crystal	space group	method	result
Ba2 Fe1 In1 O6	P4/mmm	r2SCAN+U	occupation n_5p per In atom 0.7; band center ε_5p − E_F of occupied In states -3.41 eV; occupation n_2p per O atom 5.1; band center ε_2p − E_F of occupied O states -1.78 eV
Mo1 Nb2 Se6	C2/m	r2SCAN+rVV10	occupation n_4d per Nb atom 4.0; occupation n_4d per Mo atom 5.3; band center ε_4d − E_F of occupied Mo states -2.66 eV; occupation n_4p per Se atom 4.3; band center ε_4p − E_F of occupied Se states -3.17 eV
BaAgZn	P63/mmc	r²SCAN	occupation n_5p per Ba atom 6.0; band center ε_5p − E_F of occupied Ba states -14.09 eV; occupation n_4d per Ag atom 9.9; band center ε_4d − E_F of occupied Ag states -5.05 eV; occupation n_3d per Zn atom 10; band center ε_3d − E_F of occupied Zn states -7.52 eV
Ca2 K2 O6 W1	C2/m	r²SCAN	occupation n_3p per K atom 6.0; DOS-weighted average of E − E_VBM over occupied K 3p states -12.13 eV; occupation n_5d per W atom 3.1; DOS-weighted average of E − E_VBM over occupied W 5d states -3.65 eV; occupation n_2p per O atom 5.1; DOS-weighted average of E − E_VBM over occupied O 2p states -1.62 eV
Ga3 I4 Li1	I4/mmm	r2SCAN+rVV10	occupation n_4s per Ga atom 1.9; DOS-weighted average of E − E_VBM over occupied Ga 4s states -4.37 eV; occupation n_4p per Ga atom 1.1; occupation n_5p per I atom 5.2; DOS-weighted average of E − E_VBM over occupied I 5p states -3.22 eV
LaRhGa2Si	Imm2	r²SCAN	occupation n_5d per La atom 2.2; band center ε_5d − E_F of occupied La states -2.46 eV; occupation n_4f per La atom 0.2; band center ε_4f − E_F of occupied La states -1.81 eV; occupation n_4d per Rh atom 8.4; band center ε_4d − E_F of occupied Rh states -2.36 eV
Mo15 N16	Cm	r²SCAN	occupation n_4d per Mo atom 4.4; band center ε_4d − E_F of occupied Mo states -3.90 eV; occupation n_2p per N atom 4.0; band center ε_2p − E_F of occupied N states -5.46 eV
Cu1 Rh1 Ru1 Si1	F4̄3m	r²SCAN	occupation n_3p per Si atom 2.7; band center ε_3p − E_F of occupied Si states -4.61 eV